Calculated properties

According to RPBE//r2SCAN+rVV10, the etch step (*O)2SiF(OH) + HCl(g) → (*O)2SiClF + H2O(g) (HCl replacing OH) on amorphous SiO₂ with an OH coverage of 4.1 nm⁻² (starting geometry around one Si atom: Si-F bond of 1.59 Å, Si-O bonds of 1.59, 1.61 and 1.63 Å, in a cell of 1.45 nm²) (remark: r2SCAN+rVV10 missed its lab check on barriers; one patch of a glass that a learned potential made; one site of one small amorphous model; the reference surface relaxed to a lower form; the surface is metastable, as it has a lower form) has an activation energy from the adsorbed state of 0.91 eV, a transition-state energy vs. reactants at infinite separation of 0.95 eV, a reverse activation barrier relative to the adsorbed products of 0.82 eV and an effective barrier including desorption, defined as the largest rise from any state to a later state of 0.95 eV.
At the ωB97M-V//ωB97X-D3(BJ) level, gaseous Al(OAc) (name: (acetato)aluminium) (remark: not checked against measurements) shows a first vertical ionization energy of 8.29 eV and a first adiabatic ionization energy of 7.99 eV.
At the B3LYP-D4/C-PCM with no outer waters level, [BOF₃]2− in water (T-4 geometry, singlet spin state) shows an internuclear distance of the B–F bond of 1.485 Å and a B–O distance (terminal oxo) of 1.355 Å.
According to r2SCAN + one-dimensional multiphonon theory with HSE06 coupling, Si replacing N (Si(N)) in wurtzite gallium mononitride (μ_tot(q = +4) = 1 μB, μ_tot(q = +3) = 0 μB, q = +4 in a metastable atomic configuration) (remark: it has rearranged away from the named sites; one charge is never the lowest (negative U); the same atoms are lower as another defect; an unsure charge correction; from an extrapolated curve; other routes probably dominate; such values missed their lab check badly, and real capture can be far faster) has a direct multiphonon electron capture cross-section at 300 K, charge state +4 of 3.7e-23 cm².
According to ωB97M-V//ωB97X-D3(BJ), the gas-phase ligand exchange WH2Cp2 + AlH3 → WH3Cp + AlH2Cp (remark: not checked against measurements; one step's saddle wasn't found in DFT; strong spin-orbit coupling is left out) has a TS enthalpy at 298 K relative to separated reactants (singlet pathway, step 1 of 2) of 72.9 kJ mol⁻¹.
At the r2SCAN+rVV10 level, 3R-stacked bilayer WS₂ (AbA BcB) (stacking sequence read from the bottom up, capital letters denote anions) (remark: not checked against measurements) shows a splitting between the two highest valence bands at K of 59 meV, a ΔV (electrostatic potential averaged over atomic sites, top layer − bottom layer) of -52.5 mV and an areal density of electrons transferred from the bottom to the top layer of 1.63 ×10¹² cm⁻².
According to a collision-limit estimate on r2SCAN-D4//PBE0-D3(BJ), the gas-phase reaction La(tBu)3 → La(tBu)2 + tBu (remark: not checked against measurements) has a log10 of the upper limit to the high-pressure-limit rate constant (s⁻¹) at 200 °C of -2.8, a log10 of the upper limit to the high-pressure-limit rate constant (s⁻¹) at 300 °C of 1.2 and a log10 of the upper limit to the high-pressure-limit rate constant (s⁻¹) at 400 °C of 4.0.
At the r2SCAN on HSE06 geometries level, Fe replacing Si (Fe(Si)) in β-trisilicon tetranitride (charge -2, spin 2, about Cs symmetry, nucleus: Fe with 4 N at 1.95 to 1.97 Å, part of the defect and with the most spin) shows an integrated spin magnetization in the atom's Voronoi volume of 3.488 electrons.
According to HSE06 on r2SCAN geometries, an isolated Ru atom dissolved interstitially in an amorphous Si-rich SiN:H dielectric (H atomic fraction 13%) (lowest-energy site per supercell, averaged over supercells) (remark: not checked against measurements; the glass is a bond-switching model) has a (+1/+2) double donor level above the valence band of 0.51 eV, a (0/+1) donor level above the valence band of 0.62 eV and an acceptor ionization energy (-1/0) of 2.82 eV.
At the hybrid DFT (HSE06) level, interstitial Ni inside the layer in free-standing monolayer 1T-PtSe2 (remark: such sites, shapes and spins missed their lab check) shows a nearest-neighbor Ni–Se distance in charge state -1 of 2.40 Å and a Bader charge on Ni (q = -1) of 0.73 e.
According to DFT (LDA), the P42/nmc tetragonal modification of HfO₂ (0% biaxial strain relative to the polar phase's (011) plane, lowest-energy orientation for this phase) (remark: the same calculation in r2SCAN+rVV10 missed its lab check; functionals disagree widely) has an average low-frequency dielectric constant at constant strain of 70.2, a clamped static out-of-plane κ for a fourfold axis lying in the film plane of 105.0, a lowest principal low-frequency permittivity at constant strain, electronic plus ionic of 17.7, a middle eigenvalue of the static dielectric tensor at fixed strain of 87.8 and a largest principal static relative permittivity ε^S of 105.0.
According to DFT (PBEsol), perovskite SrTiO3 with 1 La for Sr and 1 Al for Ti in 4 formula units (lowest arrangement found, (001) film at +1% biaxial strain, space group P1, pseudocubic axes a ≤ b) (remark: the same calculation in PBEsol on the r2SCAN+rVV10 structure missed its lab check; for one orientation of the dopants) has an ε∞,aa of 5.71, an ε∞ along b of 5.62 and an optical dielectric constant along the c axis of 5.71.